According to DFT-HSE06, Cr on Sn's site in rutile SnO2 (P42/mnm) (charge +1, spin 1/2, about D2h symmetry, nucleus: O with 1 Cr at 1.89 Å and 2 Sn at 2.15 Å, 1.89 Å from the atom with the most spin, mean of 2 alike) (remark: the ground state is unsure) has a net p spin on the atom (in its PAW sphere) of -0.051 electrons.

At the DFT-HSE06 level, a Co_Zr center in baddeleyite (O2Zr) (charge -2, spin 3/2, about C1 symmetry, nucleus: O with 2 Zr at 1.99 to 2.07 Å and 1 Co at 2.10 Å, 2.1 Å from the atom with the most spin) shows a net p spin on the atom (in its PAW sphere) of 0.022 electrons.

At the DFT-HSE06 level, the (V_N + Si_Al) complex in 2H-AlN (charge -1, spin 1/2, about Cs symmetry, nucleus: N with 1 Si at 1.87 Å and 3 Al at 1.90 to 1.93 Å, 4.13 Å from the atom with the most spin, mean of 2 alike) shows a net p spin on the atom (in its PAW sphere) of 0.009 electrons.

At the DFT-HSE06 level, the (F_O + Be_Ga) complex in beta-Ga2O3 (C2/m) (charge +1, spin 1/2, on the Ga site with 4 O at a mean 1.84 Å and the O site with 3 Ga at a mean 1.91 Å, about C1 symmetry, nucleus: Be with 3 O at 1.59 to 1.74 Å and 1 F at 1.71 Å, part of the defect, 1.74 Å from the atom with the most spin) shows a net p spin on the atom (in its PAW sphere) of -0.006 electrons.

At the DFT-HSE06 level, Mg on Al's site next to N on O's site in alpha-Al2O3 (R-3c) (charge -1, spin 1/2, about C1 symmetry, nucleus: O with 4 Al at 1.85 to 1.97 Å, 2.66 Å from the atom with the most spin) shows a net p spin on the atom (in its PAW sphere) of 0.021 electrons.

At the DFT-HSE06 level, the (Si_Hf + F_O) complex in monoclinic HfO2 (P2_1/c) (charge 0, spin 1/2, on the O site with 3 Hf at a mean 2.08 Å, about C1 symmetry, nucleus: O with 1 Si at 1.68 Å and 2 Hf at 2.10 to 2.18 Å, 1.68 Å from the atom with the most spin) shows a net p spin on the atom (in its PAW sphere) of 0.035 electrons.

At the DFT-HSE06 level, a Tc_Si center in quartz (O2Si) (P3_221) (charge 0, spin 1/2, about C2 symmetry, nucleus: O with 1 Si at 1.62 Å and 1 Tc at 1.86 Å, 1.86 Å from the atom with the most spin, mean of 2 alike) (remark: the ground state is unsure) shows a net p spin on the atom (in its PAW sphere) of 0.031 electrons.

According to DFT-HSE06, the (Y_La + N_O) complex in hexagonal La2O3 (P-3m1) (charge 0, spin 1/2, on the O site with 6 La at a mean 2.73 Å, about Cs symmetry, nucleus: N with 1 Y at 2.69 Å, 5 La at 2.71 to 2.87 Å and 2 O at 3.05 Å, part of the defect and with the most spin) has a net p spin on the atom (in its PAW sphere) of 0.529 electrons.

At the DFT-HSE06 level, a Pt_Ga center in α-GaN (charge +2, spin 1/2, about Cs symmetry, nucleus: N with 1 Pt at 1.96 Å and 3 Ga at 2.01 to 2.03 Å, 1.96 Å from the atom with the most spin) shows a net p spin on the atom (in its PAW sphere) of 0.038 electrons.